First-principles data

AgMg$_2$AlTe$_4$ (I$\bar{4}$2m)
functional: PBEsol, with the gap widened to HSE06's
electronic permittivity with the gap widened to HSE06's: 6.1
static permittivity with the gap widened to HSE06's: 8.2

Cu2ZnSiTe2Se2 (C2)
functional: r²SCAN
remark: with a line 99% as strong at 346 cm⁻¹
strongest infrared line: 378 cm⁻¹